First-principles data

crystal, space group, case, method, Ge solution enthalpy [eV], ΔH_sol(Ge) at saturation [eV], ΔV_rel(Ge) [Å³]
B20 CoSi, P213, dilute Ge solute, r²SCAN, 0.15, 0.36, 2.8
Zr3AlC (zirconium aluminum carbide), "Cmcm, #63", Ge at infinite dilution, r²SCAN, -2.26, 0.10, -3.2